Computed values

r2SCAN+rVV10 predicts that amorphous zirconium silicon titanium hafnium oxide (Zr₀.₃₃Si₀.₃₁Ti₀.₁₉Hf₀.₁₇O₂) (remark: a learned potential made the glass) has a harmonic heat capacity (500 K) of 0.580 J/(g K) and a harmonic heat capacity (600 K) of 0.606 J/(g K).
r2SCAN+rVV10 gives amorphous Hf-Y-O-N (cation ratio Hf:Y = 78:22, N/(N+O) = 0.33) (remark: a learned potential made the glass) a harmonic heat capacity (500 K) of 0.320 J/(g K) and a harmonic heat capacity (600 K) of 0.330 J/(g K).
r2SCAN+rVV10 gives amorphous silicon calcium oxide (Ca/(Si+Ca) = 0.05) (remark: a learned potential made the glass) a harmonic heat capacity (100 K) of 0.265 J/(g K), a harmonic heat capacity (150 K) of 0.414 J/(g K), a harmonic heat capacity (200 K) of 0.539 J/(g K), a harmonic heat capacity (250 K) of 0.644 J/(g K), a harmonic heat capacity (300 K) of 0.733 J/(g K) and a harmonic heat capacity (400 K) of 0.869 J/(g K).
r2SCAN+rVV10 gives amorphous Sb–Te (31 at.% Sb and 69 at.% Te) (remark: a learned potential made the glass) a harmonic heat capacity (100 K) of 0.170 J/(g K), a harmonic heat capacity (150 K) of 0.184 J/(g K), a harmonic heat capacity (200 K) of 0.190 J/(g K), a harmonic heat capacity (250 K) of 0.193 J/(g K), a harmonic heat capacity (300 K) of 0.194 J/(g K) and a harmonic heat capacity (400 K) of 0.196 J/(g K).
r2SCAN+rVV10 gives amorphous Ge–Te (48 at.% Ge and 52 at.% Te) (remark: a learned potential made the glass) a harmonic heat capacity (100 K) of 0.194 J/(g K), a harmonic heat capacity (150 K) of 0.219 J/(g K), a harmonic heat capacity (200 K) of 0.230 J/(g K), a harmonic heat capacity (250 K) of 0.236 J/(g K), a harmonic heat capacity (300 K) of 0.239 J/(g K) and a harmonic heat capacity (400 K) of 0.242 J/(g K).
r2SCAN+rVV10 predicts that amorphous (Zr₀.₈₃Hf₀.₁₇)O₂ (remark: a learned potential made the glass) has a harmonic heat capacity (500 K) of 0.486 J/(g K) and a harmonic heat capacity (600 K) of 0.502 J/(g K).
r2SCAN meta-GGA predicts that amorphous Mo–W–Si–B (34 at.% Mo, 16 at.% W, 10 at.% Si and 40 at.% B) (remark: a learned potential made the glass) has a harmonic heat capacity (500 K) of 0.326 J/(g K) and a harmonic heat capacity (600 K) of 0.336 J/(g K).
r2SCAN+rVV10 predicts that amorphous TiLaOx (Ti:La = 68:32) (remark: a learned potential made the glass) has a harmonic heat capacity (100 K) of 0.203 J/(g K), a harmonic heat capacity (150 K) of 0.312 J/(g K), a harmonic heat capacity (200 K) of 0.396 J/(g K), a harmonic heat capacity (250 K) of 0.458 J/(g K), a harmonic heat capacity (300 K) of 0.504 J/(g K) and a harmonic heat capacity (400 K) of 0.561 J/(g K).
r2SCAN+rVV10 gives amorphous SiCaOx (Si:Ca = 62:38) (remark: a learned potential made the glass) a harmonic heat capacity (500 K) of 0.919 J/(g K) and a harmonic heat capacity (600 K) of 0.968 J/(g K).
r2SCAN+rVV10 predicts that amorphous Ge–Sb–Se–S (31 at.% Ge, 30 at.% Sb, 34 at.% Se and 5 at.% S) (remark: a learned potential made the glass) has a harmonic heat capacity (100 K) of 0.205 J/(g K), a harmonic heat capacity (150 K) of 0.241 J/(g K), a harmonic heat capacity (200 K) of 0.258 J/(g K), a harmonic heat capacity (250 K) of 0.267 J/(g K), a harmonic heat capacity (300 K) of 0.272 J/(g K) and a harmonic heat capacity (400 K) of 0.278 J/(g K).
r2SCAN+rVV10 predicts that amorphous Ge–Te–S (19 at.% Ge, 74 at.% Te and 7 at.% S) (remark: a learned potential made the glass) has a harmonic heat capacity (500 K) of 0.223 J/(g K) and a harmonic heat capacity (600 K) of 0.224 J/(g K).
r2SCAN+rVV10 predicts that amorphous Si-O-N (N/(N+O) = 0.59) (remark: a learned potential made the glass) has a harmonic heat capacity (500 K) of 0.961 J/(g K) and a harmonic heat capacity (600 K) of 1.03 J/(g K).
r2SCAN+rVV10 gives amorphous In–Ge–P–Se (20 at.% In, 21 at.% Ge, 12 at.% P and 47 at.% Se) (remark: a learned potential made the glass) a harmonic heat capacity (100 K) of 0.216 J/(g K), a harmonic heat capacity (150 K) of 0.258 J/(g K), a harmonic heat capacity (200 K) of 0.279 J/(g K), a harmonic heat capacity (250 K) of 0.291 J/(g K), a harmonic heat capacity (300 K) of 0.298 J/(g K) and a harmonic heat capacity (400 K) of 0.305 J/(g K).
r2SCAN+rVV10 gives amorphous Si–Se (6 at.% Si and 94 at.% Se) (remark: a learned potential made the glass) a harmonic heat capacity (100 K) of 0.230 J/(g K), a harmonic heat capacity (150 K) of 0.270 J/(g K), a harmonic heat capacity (200 K) of 0.291 J/(g K), a harmonic heat capacity (250 K) of 0.303 J/(g K), a harmonic heat capacity (300 K) of 0.310 J/(g K) and a harmonic heat capacity (400 K) of 0.318 J/(g K).
r2SCAN+rVV10 gives amorphous Sn-Ga-In-O (cation ratio Sn:Ga:In = 53:25:22) (remark: a learned potential made the glass) a harmonic heat capacity (500 K) of 0.460 J/(g K) and a harmonic heat capacity (600 K) of 0.475 J/(g K).
r2SCAN+rVV10 predicts that amorphous Ge23Sb11Se66 (remark: a learned potential made the glass) has a harmonic heat capacity (500 K) of 0.297 J/(g K) and a harmonic heat capacity (600 K) of 0.299 J/(g K).
r2SCAN+rVV10 predicts that amorphous Si-Al-Mg-B-O-N (cation ratio Si:Al:Mg:B = 61:15:13:11, N/(N+O) = 0.45) (remark: a learned potential made the glass) has a harmonic heat capacity (500 K) of 1.01 J/(g K) and a harmonic heat capacity (600 K) of 1.07 J/(g K).
r2SCAN+rVV10 predicts that amorphous InZnWOx (In:Zn:W = 55:26:19) (remark: a learned potential made the glass) has a harmonic heat capacity (100 K) of 0.173 J/(g K), a harmonic heat capacity (150 K) of 0.243 J/(g K), a harmonic heat capacity (200 K) of 0.296 J/(g K), a harmonic heat capacity (250 K) of 0.335 J/(g K), a harmonic heat capacity (300 K) of 0.364 J/(g K) and a harmonic heat capacity (400 K) of 0.400 J/(g K).
r2SCAN+rVV10 predicts that amorphous Ge–As–Te (27 at.% Ge, 36 at.% As and 37 at.% Te) (remark: a learned potential made the glass) has a harmonic heat capacity (100 K) of 0.193 J/(g K), a harmonic heat capacity (150 K) of 0.227 J/(g K), a harmonic heat capacity (200 K) of 0.242 J/(g K), a harmonic heat capacity (250 K) of 0.250 J/(g K), a harmonic heat capacity (300 K) of 0.255 J/(g K) and a harmonic heat capacity (400 K) of 0.259 J/(g K).
r2SCAN+rVV10 predicts that amorphous Si73N27 at 2.443 g/cm³ (remark: a learned potential made the glass) has a harmonic heat capacity (100 K) of 0.245 J/(g K), a harmonic heat capacity (150 K) of 0.412 J/(g K), a harmonic heat capacity (200 K) of 0.544 J/(g K), a harmonic heat capacity (250 K) of 0.645 J/(g K), a harmonic heat capacity (300 K) of 0.721 J/(g K) and a harmonic heat capacity (400 K) of 0.823 J/(g K).
r2SCAN+rVV10 gives amorphous Si44H33N23 at 2.417 g/cm³ (remark: a learned potential made the glass) a harmonic heat capacity (500 K) of 1.12 J/(g K) and a harmonic heat capacity (600 K) of 1.21 J/(g K).
r2SCAN+rVV10 gives amorphous Ge–Te–Se (25 at.% Ge, 15 at.% Te and 60 at.% Se) (remark: a learned potential made the glass) a harmonic heat capacity (500 K) of 0.289 J/(g K) and a harmonic heat capacity (600 K) of 0.291 J/(g K).
r2SCAN+rVV10 gives amorphous PbTeOx (Pb:Te = 48:52) (remark: a learned potential made the glass) a harmonic heat capacity (500 K) of 0.305 J/(g K) and a harmonic heat capacity (600 K) of 0.312 J/(g K).
r2SCAN meta-GGA gives amorphous Fe–Si–B (81 at.% Fe, 5 at.% Si and 14 at.% B) (remark: a learned potential made the glass) a harmonic heat capacity (500 K) of 0.491 J/(g K) and a harmonic heat capacity (600 K) of 0.499 J/(g K).
r2SCAN+rVV10 predicts that amorphous SnGaZnOx (Sn:Ga:Zn = 71:16:13) (remark: a learned potential made the glass) has a harmonic heat capacity (500 K) of 0.468 J/(g K) and a harmonic heat capacity (600 K) of 0.484 J/(g K).
r2SCAN+rVV10 gives amorphous Al-Si-O-N (cation ratio Al:Si = 63:37, N/(N+O) = 0.11) (remark: a learned potential made the glass) a harmonic heat capacity (100 K) of 0.226 J/(g K), a harmonic heat capacity (150 K) of 0.392 J/(g K), a harmonic heat capacity (200 K) of 0.538 J/(g K), a harmonic heat capacity (250 K) of 0.661 J/(g K), a harmonic heat capacity (300 K) of 0.761 J/(g K) and a harmonic heat capacity (400 K) of 0.905 J/(g K).
r2SCAN+rVV10 predicts that amorphous Zr-Sr-Al-La-O-N (cation ratio Zr:Sr:Al:La = 45:33:17:5, N/(N+O) = 0.38) (remark: a learned potential made the glass) has a harmonic heat capacity (100 K) of 0.197 J/(g K), a harmonic heat capacity (150 K) of 0.286 J/(g K), a harmonic heat capacity (200 K) of 0.354 J/(g K), a harmonic heat capacity (250 K) of 0.404 J/(g K), a harmonic heat capacity (300 K) of 0.440 J/(g K) and a harmonic heat capacity (400 K) of 0.485 J/(g K).
r2SCAN+rVV10 predicts that amorphous SiBCN (atomic ratio Si:B:C:N = 18:49:6:27, mass density 2.467 g cm⁻³) (remark: a learned potential made the glass) has a harmonic heat capacity (100 K) of 0.186 J/(g K), a harmonic heat capacity (150 K) of 0.372 J/(g K), a harmonic heat capacity (200 K) of 0.557 J/(g K), a harmonic heat capacity (250 K) of 0.726 J/(g K), a harmonic heat capacity (300 K) of 0.871 J/(g K) and a harmonic heat capacity (400 K) of 1.10 J/(g K).
r2SCAN meta-GGA predicts that amorphous Zr–Nb–B (68 at.% Zr, 22 at.% Nb and 10 at.% B) (remark: a learned potential made the glass) has a harmonic heat capacity (500 K) of 0.291 J/(g K) and a harmonic heat capacity (600 K) of 0.293 J/(g K).
r2SCAN+rVV10 predicts that amorphous zirconium titanium oxide (Zr₀.₆₂Ti₀.₃₈O₂) (remark: a learned potential made the glass) has a harmonic heat capacity (100 K) of 0.191 J/(g K), a harmonic heat capacity (150 K) of 0.309 J/(g K), a harmonic heat capacity (200 K) of 0.402 J/(g K), a harmonic heat capacity (250 K) of 0.472 J/(g K), a harmonic heat capacity (300 K) of 0.522 J/(g K) and a harmonic heat capacity (400 K) of 0.586 J/(g K).
r2SCAN+rVV10 predicts that amorphous Ga–Ge–Se (28 at.% Ga, 28 at.% Ge and 44 at.% Se) (remark: a learned potential made the glass) has a harmonic heat capacity (100 K) of 0.224 J/(g K), a harmonic heat capacity (150 K) of 0.273 J/(g K), a harmonic heat capacity (200 K) of 0.297 J/(g K), a harmonic heat capacity (250 K) of 0.309 J/(g K), a harmonic heat capacity (300 K) of 0.316 J/(g K) and a harmonic heat capacity (400 K) of 0.324 J/(g K).
r2SCAN+rVV10 gives amorphous AlSiBaOx (Al:Si:Ba = 72:22:6) (remark: a learned potential made the glass) a harmonic heat capacity (100 K) of 0.226 J/(g K), a harmonic heat capacity (150 K) of 0.373 J/(g K), a harmonic heat capacity (200 K) of 0.502 J/(g K), a harmonic heat capacity (250 K) of 0.609 J/(g K), a harmonic heat capacity (300 K) of 0.696 J/(g K) and a harmonic heat capacity (400 K) of 0.818 J/(g K).